Simulation summary

An O atom (bonded to 1 In, 1 Ga and 2 Zn; 3.03 Å from the defect) at an O vacancy (charge 0; the missing O was bonded to 1 In and 3 Zn; nearest metals Zn at 1.6 Å, Zn at 1.8 Å, In at 1.9 Å, Zn at 2.5 Å and Ga at 3.3 Å) in amorphous InGaZnO4 was studied in r²SCAN (remark: not checked against measurements; a learned potential made the glass; with the core hole its sign may differ), where its initial-state O 1s binding energy relative to the average for oxygen in the defect-free film equals 0.33 eV and its change in the atom's initial-state O 1s binding energy on introducing the defect equals 0.17 eV. Within r2SCAN+rVV10, the reaction O-H* + Hf(MeCp)2Me(OMe) → O-Hf(MeCp)2(OMe)* + CH4 (Hf(MeCp)2Me(OMe) = methoxo(methyl)bis(methylcyclopentadienyl)hafnium) at a full inhibitor layer of trimethoxy(propyl)silane (bound by Si(nPr)(OMe)3 + H* → SiC5H13O2* + CH4O; 2.5 per nm²) on amorphous HfO₂ film surface with an areal OH density of 6.7/nm² (1.19 nm² surface unit cell) (remark: not checked against measurements; from a constrained structure, not a true saddle; one patch of a glass that a learned potential made) is found to have an apparent activation energy relative to the separated reactants of 3.90 eV, an energy barrier with respect to the adsorbed state of 4.73 eV and a change in transition-state energy on inhibition, inhibited minus uninhibited, most favourable site on each surface of 4.52 eV.